First-principles data

r2SCAN+rVV10 run on Sn[N(CH3)2]4 on the clean Ni(111) surface, intact molecule, surface coverage 1.20 nm^-2 finished: shortest bond from adsorbate Sn to surface Ni = 2.62 Å, shortest bond from adsorbate N to surface Ni = 1.97 Å, largest change in Sn-N bond length on adsorption = 0.348 Å, largest change in C-H bond length on adsorption = 0.020 Å, largest change in C-N bond length on adsorption = -0.012 Å